C [Fd-3m], S on C's site, charge +1, spin 1/2, about C3v symmetry, nucleus: C with 4 C at 1.53 to 1.54 Å, 3.82 Å from the atom with the most spin, mean of 3 alike | DFT-HSE06 | principal ¹³C hyperfine coupling constant of smallest magnitude 14.7 MHz | middle principal component of the carbon-13 HFC tensor (ordered by magnitude) 14.8 MHz | largest-magnitude principal component of the carbon-13 HFC tensor 18.5 MHz | core contribution to A_iso(¹³C) -0.97 MHz
3C-silicon carbide, aluminum–boron defect pair (Al_Si–B_Si), 3C polytype, charge -1, spin 1/2, about Cs symmetry, nucleus: C with 3 Si at 1.85 to 1.86 Å and 1 Al at 1.96 Å, 3.28 Å from the atom with the most spin, mean of 2 alike | DFT-HSE06 | principal ¹³C hyperfine coupling constant of smallest magnitude 1.58 MHz | middle principal component of the carbon-13 HFC tensor (ordered by magnitude) 1.66 MHz | largest-magnitude principal component of the carbon-13 HFC tensor 12.6 MHz | core contribution to A_iso(¹³C) -3.88 MHz